Computed values

We ran PBEsol on randomly distributed Ti vacancies in Al3Ti (I4/mmm) (6.2 point defects per 100 sites of the D0₂₂ lattice, corresponding to 25% of the titanium sites) and found that its typical Ti–Ti nearest-neighbor distance is 3.80 Å, its typical shortest Ti–Al distance for each Ti atom is 2.70 Å and its typical Al–Al nearest-neighbor distance is 2.68 Å.

We ran PBEsol on randomly placed Al atoms on Ti sites in TiAl (P4/mmm) (5.9 per 100 lattice sites, or 12% of the Ti sites) and found that its typical Ti–Ti nearest-neighbor distance is 2.78 Å, its typical shortest Ti–Al distance for each Ti atom is 2.76 Å and its typical Al–Al nearest-neighbor distance is 2.77 Å.